Calculated properties

crystal & symmetry & system & theory & remark & result \\
\hline
natroxalate (NaCO2) & - & +1% axial strain along [010] at fixed cross-section & PET-OMAD-S (machine-learned potential) & - & elastic strain energy 0.356 meV per atom; applied uniaxial stress (σ > 0 for tension) 0.962 GPa \\
cubic Pb$_2$SnTiO$_6$ & Fm$\bar{3}$m, #225 & - & r2SCAN & doubtful: the cell is unstable against strain in DFT & C$_{11}$ 317.9 GPa; C$_{12}$ 121.0 GPa; C$_{44}$ -126.9 GPa \\
orthorhombic ZrGe$_2$SiO$_8$ & Cmm2, #35 & - & PET-MAD-S 1.6 (machine-learned potential) & - & shear modulus (VRH average) 139.8 GPa; E$_{VRH}$ 351.8 GPa \\
Zn4SnGeSi2N8 & P1 & -2% uniaxial strain along [100] & SevenNet-l3i5+D3(BJ) (machine-learned potential) & - & atomic volume 11.3 Å³/atom \\